Computed values

When Ir6SiGe [I-42m] is calculated with HSE06 hybrid DFT, the calculated band-gap energy is 0.00 eV.
When Sn7Si5C2 [R3m] is calculated with HISS, the calculated band-gap energy is 0.00 eV.
When Cs2BiOF5 [I4mm] is calculated with HSE06 hybrid DFT, the calculated band-gap energy is 3.65 eV.
We ran DFT-LDA on ScAuO2 [R-3m] and found that its C13 is 131.9 GPa, its C33 is 423.5 GPa, its C44 is 19.41 GPa and its Poisson's ratio (Voigt–Reuss–Hill average) is 0.372.
We ran HSE06 hybrid DFT on Mg3N2 [P-3m1] (remark: without LO-TO splitting) and found that its top zone-centre optical mode is 554 cm⁻¹.
We ran rVV10 on SnPbSe2 [P6_3mc] (remark: doubtful: it relaxed to a cell whose proportions differ from the given one's by over 8%) and found that its formation energy from the elements is -0.37 eV atom⁻¹.
We ran optB88-vdW on AgInGa2 [Pmm2] (lattice parameters set to AgInSn2 values) (remark: doubtful) and found that its D(E) averaged from about 0.2 eV below to about 0.2 eV above EF is 0.524 states/eV per atom and its mean Fermi speed is 7.055 10⁵ m/s.
When Al2BP2As [P3m1] (-1.5% (10-10) biaxial strain) is calculated with rMS-RPBEl, the calculated band-gap energy is 1.24 eV.
We ran rev-vdW-DF2 on Ga2Al5P4Sb3 [R3m] (remark: doubtful: it includes the strain energy of another functional's geometry) and found that its formation energy from the elements is -0.32 eV atom⁻¹.
We ran DFT (PBEsol) on K2GaF5 [P4/mmm] and found that its electron effective mass is 0.60 m_e.
We ran r2SCAN+D3(BJ)+SOC on Nb2ZnCl6 [C2/m] (on the lattice of Nb2CdCl6) and found that its D(E) averaged from about 0.2 eV below to about 0.2 eV above EF is 0.276 states/eV per atom.
When Co5Al2In [I4/mmm] is calculated with WC, the net spin moment is 0.59 μ_B/atom.
When CsCu2F3 [Immm] is calculated with DD-r2SCANH, the calculated band-gap energy is 3.35 eV.
When MgSiPSb [I2_12_12_1] (lattice parameters set to MgSiPAs values) is calculated with DFT (PBEsol) (remark: without LO-TO splitting), the top zone-centre optical mode is 508 cm⁻¹.
When Ta5NbC6 [P-62m] is calculated with DFT-LDA, the D(E) averaged from about 0.4 eV below to about 0.4 eV above EF is 0.584 states/eV per atom.
We ran r2SCAN meta-GGA on Mo3Nb [Cmcm] and found that its D(E) averaged from about 0.2 eV below to about 0.2 eV above EF is 0.451 states/eV per atom.
When Cu10InSn [C2/m] (-2.4% (010) biaxial strain) is calculated with PET-MAD-S 1.6 (machine-learned potential), the frequency of the lowest Γ-point optical mode (negative values denote imaginary frequencies) is 45.47 cm⁻¹.
When Y4SiSeS2 [P2/m] is calculated with r2SCAN meta-GGA, the lattice parameter a is 6.923 Å, the lattice parameter b is 4.015 Å, the c-axis length is 7.003 Å, the mass density is 4.765 g/cm3, the mean nearest-neighbor separation is 2.813 Å and the angle between the a and c axes of the conventional cell is 109.4 deg.
When MgCd5HfO8 [Immm] is calculated with HSE06 hybrid DFT, the calculated band-gap energy is 1.84 eV.
We ran PET-OMat-S (machine-learned potential) on SrInSnH [P3m1] and found that its highest zone-center phonon frequency of the computed cell is 1103 cm⁻¹.
When TaB2F8 [C2/m] is calculated with HSE06+D3(BJ), the D(E) averaged from about 0.4 eV below to about 0.4 eV above EF is 0.254 states/eV per atom.
We ran DFT (PBEsol) on CuZnHgBO4 [I-4] and found that its D(E) averaged from about 0.2 eV below to about 0.2 eV above EF is 0.477 states/eV per atom, its degree of spin polarisation around EF is -49.15 % and its largest on-site spin moment is 0.104 μ_B.
We ran r2SCAN meta-GGA on ordered SnSe0.75Te0.25 [R-3m] (lattice parameters set to Pb4Se3Te values) (remark: without LO-TO splitting) and found that its top zone-centre optical mode is 138 cm⁻¹.
When Ga2TaBiO8 [Cmmm] is calculated with DFT (PBEsol), the calculated minimum direct band gap is 0.150 eV.